Computed values

compound; system; theory; remark; result
bare ruthenium(0001); "reaction Ru(C6H6)(chd) → C12H13Ru* + H* (by C-H scission; Ru(C6H6)(chd) = (benzene)(1,3-cyclohexadiene)ruthenium) at a full inhibitor layer of acetic acid (bound by AcOH → C2H3O2* + ½ H2; 7.6 per nm²), 1.57 nm² supercell, gas pressure 10 Pa"; transition-state theory on rev-vdW-DF2//r2SCAN+rVV10; "not checked against measurements; from a constrained structure, not a true saddle; the final products' energy is unknown; the inhibitors move aside, over an unknown barrier; with estimated vibrations"; "log10(r_net / s⁻¹) per site at 150 °C, competing reactions neglected -78.8; log10(r_net / s⁻¹) per site at 250 °C, competing reactions neglected -64.0; log10(r_net / s⁻¹) per site at 350 °C, competing reactions neglected -53.8"
amorphous SiO2 with 4.1×10¹⁴ OH/cm²; "reaction APTES → C9H22NO3Si* + H* (by N-H scission, opening one of the surface's Si-O bonds; APTES = (3-aminopropyl)triethoxysilane), 1.45 nm² supercell, gas pressure 10 Pa"; transition-state theory on rev-vdW-DF2//r2SCAN+rVV10; "this method missed its lab check on sticking probabilities; a lower path may exist; one patch of a glass that a learned potential made; the product can fall back, so it assumes a further step that takes 1 s; the slab has a lower form; with estimated vibrations"; "log10(r_net / s⁻¹) per site at 150 °C, competing reactions neglected -6.6; log10(r_net / s⁻¹) per site at 250 °C, competing reactions neglected -7.7; log10(r_net / s⁻¹) per site at 350 °C, competing reactions neglected -9.3; log10(r_net / s⁻¹) per site at 450 °C, competing reactions neglected -10.5"
a-Si3N4 slab terminated by NH2 (4.3 nm⁻²) and NH (4.3 nm⁻²); "reaction [C2H3O2]* + HfCp2Cl2 → Cl* + [C2H3O2]Hf(C5H5)2Cl (HfCp2Cl2 = dichlorobis(cyclopentadienyl)hafnium) at a full inhibitor layer of acetic acid (bound by AcOH + NH2* → C2H3O2* + NH3; 4.3 per nm²), 1.16 nm² supercell, gas pressure 10 Pa"; transition-state theory on r2SCAN+rVV10; "not checked against measurements; from a constrained structure, not a true saddle; its edge-sharing tetrahedra may be unusually reactive; one patch of a glass that a learned potential made; the slab has a lower form; with estimated vibrations"; "log10(r_net / s⁻¹) per site at 150 °C, competing reactions neglected -22.3; log10(r_net / s⁻¹) per site at 250 °C, competing reactions neglected -18.5; log10(r_net / s⁻¹) per site at 350 °C, competing reactions neglected -15.9"
amorphous HfO2 with 6.7 OH per nm²; "reaction O-[C3H9Si]* + HfCpCl3 → O-Hf(C5H5)Cl2* + [C3H9Si]Cl (HfCpCl3 = trichloro(cyclopentadienyl)hafnium) at a full inhibitor layer of (dimethylamino)trimethylsilane (bound by SiMe3(NMe2) + H* → SiC3H9* + C2H7N; 2.5 per nm²), less one molecule per cell,, 1.19 nm² cell, gas at 10 Pa"; transition-state theory on rev-vdW-DF2//r2SCAN+rVV10; "not checked against measurements; one patch of a glass that a learned potential made; with estimated vibrations"; "log10(r_net / s⁻¹) per site at 150 °C, competing reactions neglected -15.8; log10(r_net / s⁻¹) per site at 250 °C, competing reactions neglected -13.4; log10(r_net / s⁻¹) per site at 350 °C, competing reactions neglected -11.7"
amorphous MoO3 with 4.1 OH/nm² (model of the native oxide on Mo); "reaction MoCl5 → MoCl4* + Cl* at a full inhibitor layer of aniline (bound by aniline + OH* → C6H6N* + H2O; 2.7 per nm²), less one molecule per cell,, 1.46 nm² supercell, gas pressure 10 Pa"; transition-state theory on rev-vdW-DF2//r2SCAN+rVV10; "not checked against measurements; a structure isn't fully relaxed; from a constrained structure, not a true saddle; its electronic state is in doubt; one patch of a glass that a learned potential made; the product can fall back, so it assumes a further step that takes 1 s; with estimated vibrations"; "log10(r_net / s⁻¹) per site at 250 °C, competing reactions neglected -3.9; log10(r_net / s⁻¹) per site at 400 °C, competing reactions neglected -5.0; log10(r_net / s⁻¹) per site at 550 °C, competing reactions neglected -6.5"
amorphous Al2O3 with 7.2×10¹⁴ OH/cm²; "reaction triazole → C2H2N3* + H* (by N-H scission; triazole = 1,2,4-triazole), 1.11 nm² supercell, gas pressure 10 Pa"; transition-state theory on HSE06-D3(BJ)//r2SCAN+rVV10; "r2SCAN+rVV10 missed its lab check on sticking probabilities; includes a surface proton's move; one patch of a glass that a learned potential made; other bonds change too; the product can fall back, so it assumes a further step that takes 1 s; the slab has a lower form; with estimated vibrations"; "log10(r_net / s⁻¹) per site at 150 °C, competing reactions neglected -7.3; log10(r_net / s⁻¹) per site at 250 °C, competing reactions neglected -6.2; log10(r_net / s⁻¹) per site at 350 °C, competing reactions neglected -7.0; log10(r_net / s⁻¹) per site at 450 °C, competing reactions neglected -8.0"
bare TiN(100); "reaction [C6H6N]* + Hf(NMe2)4 → NMe2* + [C6H6N]Hf(NMe2)3 (Hf(NMe2)4 = tetrakis(dimethylamido)hafnium) at a full inhibitor layer of aniline (bound by aniline → C6H6N* + ½ H2; 4.5 per nm²), 1.78 nm² cell, gas at 10 Pa"; transition-state theory on r2SCAN+rVV10; "not checked against measurements; from a constrained structure, not a true saddle; its electronic state is in doubt; the final products' energy is unknown; with estimated vibrations"; "log10(r_net / s⁻¹) per site at 150 °C, competing reactions neglected -47.4; log10(r_net / s⁻¹) per site at 250 °C, competing reactions neglected -39.8; log10(r_net / s⁻¹) per site at 350 °C, competing reactions neglected -34.6"
disordered RuO2 on Ru(0001) with an OH density of 3.8 nm⁻² (ruthenium native-oxide model); "reaction O-H* + Ru(tmm)(CO)3 → O-Ru(CO)3(tmm·H)* (Ru(tmm)(CO)3 = tricarbonyl(trimethylenemethane)ruthenium) at a full inhibitor layer of aniline (bound by aniline + OH* → C6H6N* + H2O; 3.8 per nm²), less one molecule per cell,, 1.57 nm² supercell, gas pressure 10 Pa"; transition-state theory on r2SCAN+rVV10; "not checked against measurements; one patch of a glass that a learned potential made; other bonds change too; the product can fall back, so it assumes a further step that takes 1 s; with estimated vibrations"; "log10(r_net / s⁻¹) per site at 150 °C, competing reactions neglected -10.3; log10(r_net / s⁻¹) per site at 250 °C, competing reactions neglected -11.0; log10(r_net / s⁻¹) per site at 350 °C, competing reactions neglected -11.5"
bare molybdenum(110); "reaction MoO2Cl2 → MoO2Cl* + Cl* at a full inhibitor layer of methanesulfonic acid (bound by MeSO3H → CH3SO3* + ½ H2; 5.9 per nm²), 1.54 nm² supercell, gas pressure 10 Pa"; transition-state theory on rev-vdW-DF2//r2SCAN+rVV10; "not checked against measurements; from a constrained structure, not a true saddle; includes a rearrangement of the surface; the inhibitors move aside, over an unknown barrier; the product can fall back, so it assumes a further step that takes 1 s; the top may be a constrained point on the way into the layer; with estimated vibrations"; "log10(r_net / s⁻¹) per site at 250 °C, competing reactions neglected -17.6; log10(r_net / s⁻¹) per site at 400 °C, competing reactions neglected -16.9; log10(r_net / s⁻¹) per site at 550 °C, competing reactions neglected -16.4"
amorphous Ta2O5 with 4.7×10¹⁴ OH/cm²; "reaction O-H* + HfCl4 → O-HfCl3* + HCl at a full inhibitor layer of trimethoxy(propyl)silane (bound by Si(nPr)(OMe)3 + H* → SiC5H13O2* + CH4O; 1.6 per nm²), less one molecule per cell,, 1.27 nm² supercell, gas pressure 10 Pa"; transition-state theory on rev-vdW-DF2//r2SCAN+rVV10; "not checked against measurements; one patch of a glass that a learned potential made; the slab has a lower form; with estimated vibrations"; "log10(r_net / s⁻¹) per site at 150 °C, competing reactions neglected 4.2; log10(r_net / s⁻¹) per site at 250 °C, competing reactions neglected 4.1; log10(r_net / s⁻¹) per site at 350 °C, competing reactions neglected 4.1"
bare copper(111); "reaction [C4H4N]* + HfCp(NMe2)3 → NMe2* + [C4H4N]Hf(C5H5)(NMe2)2* (HfCp(NMe2)3 = (cyclopentadienyl)tris(dimethylamido)hafnium) at a full inhibitor layer of pyrrole (bound by pyrrole → C4H4N* + ½ H2; 4.0 per nm²), less one molecule per cell,, 1.48 nm² supercell, gas pressure 10 Pa"; transition-state theory on optB88-vdW//r2SCAN+rVV10; "not checked against measurements; a product has no bond to the surface, and might desorb; from a constrained structure, not a true saddle; the product can fall back, so it assumes a further step that takes 1 s; with estimated vibrations"; "log10(r_net / s⁻¹) per site at 150 °C, competing reactions neglected 0.0; log10(r_net / s⁻¹) per site at 250 °C, competing reactions neglected -2.9; log10(r_net / s⁻¹) per site at 350 °C, competing reactions neglected -4.9"
bare W(110); "reaction Hf(NO3)4 → HfN4O12* (with its ring open) at a full inhibitor layer of (dimethylamino)trimethylsilane (bound by SiMe3(NMe2) → SiC5H14N* + ½ H2; 2.0 per nm²), 1.48 nm² cell, gas at 10 Pa"; transition-state theory on rev-vdW-DF2//r2SCAN+rVV10; "not checked against measurements; an upper limit; other bonds change too; the adsorbed precursor is ionized, so this holds only at about one per cell; the inhibitors move aside, over an unknown barrier; with estimated vibrations"; "log10(r_net / s⁻¹) per site at 150 °C, competing reactions neglected 4.1; log10(r_net / s⁻¹) per site at 250 °C, competing reactions neglected 4.0; log10(r_net / s⁻¹) per site at 350 °C, competing reactions neglected 4.0"
OH-terminated 4H-SiC(0001) (one OH per surface Si atom); reaction O-H* + SiMe3(NMe2) → O-SiMe3* + HNMe2 (SiMe3(NMe2) = (dimethylamino)trimethylsilane), 0.98 nm² supercell, gas pressure 10 Pa; transition-state theory on ωB97M-V//r2SCAN+rVV10; "r2SCAN+rVV10 missed its lab check on sticking probabilities; a higher saddle may lie on the way; on the hexagonally stacked one of this polytype's two terraces"; "log10(r_net / s⁻¹) per site at 150 °C, competing reactions neglected -18.3; log10(r_net / s⁻¹) per site at 250 °C, competing reactions neglected -15.8; log10(r_net / s⁻¹) per site at 350 °C, competing reactions neglected -14.1; log10(r_net / s⁻¹) per site at 450 °C, competing reactions neglected -12.8"
Cu2O(100) with 5.6 bridging OH per nm² (a model of copper's native oxide); "reaction O-H* + MoCl5 → O-MoCl4* + HCl at a full inhibitor layer of (dimethylamino)trimethylsilane (bound by SiMe3(NMe2) + H* → SiC3H9* + C2H7N; 2.8 per nm²), 1.43 nm² cell, gas at 10 Pa"; transition-state theory on HSE06-D3(BJ)//r2SCAN+rVV10; "not checked against measurements; an unconfirmed saddle; its electronic state is in doubt; the adsorbed precursor is ionized, so this holds only at about one per cell; with estimated vibrations"; "log10(r_net / s⁻¹) per site at 250 °C, competing reactions neglected -13.5; log10(r_net / s⁻¹) per site at 400 °C, competing reactions neglected -10.5; log10(r_net / s⁻¹) per site at 550 °C, competing reactions neglected -8.5"
bare C54 TiSi2(001) surface; "reaction Ru(cymene)(chd) → Ru(cymene)* + chd* (with further changes of bonds; Ru(cymene)(chd) = (1,3-cyclohexadiene)(p-cymene)ruthenium), 1.57 nm² supercell, gas pressure 10 Pa"; transition-state theory on rev-vdW-DF2//r2SCAN+rVV10; "this method missed its lab check on sticking probabilities; a higher saddle may lie on the way; crowded by its periodic images; its electronic state is in doubt; other bonds change too; the adsorbed molecule has a nearly broken bond; the slab has a lower form; with estimated vibrations"; "log10(r_net / s⁻¹) per site at 150 °C, competing reactions neglected 4.1; log10(r_net / s⁻¹) per site at 250 °C, competing reactions neglected 4.1; log10(r_net / s⁻¹) per site at 350 °C, competing reactions neglected 4.1; log10(r_net / s⁻¹) per site at 450 °C, competing reactions neglected 4.0"
(2×1)-reconstructed Si(100) with each dimer capped by one OH and one H (OH groups all on the same side of the row); reaction O-H* + HfCl4 → O-HfCl3* + HCl, 1.18 nm² supercell, gas pressure 10 Pa; transition-state theory on rev-vdW-DF2//r2SCAN+rVV10; this method missed its lab check on sticking probabilities; "log10(r_net / s⁻¹) per site at 150 °C, competing reactions neglected 3.9; log10(r_net / s⁻¹) per site at 250 °C, competing reactions neglected 3.2; log10(r_net / s⁻¹) per site at 350 °C, competing reactions neglected 2.6; log10(r_net / s⁻¹) per site at 450 °C, competing reactions neglected 2.1"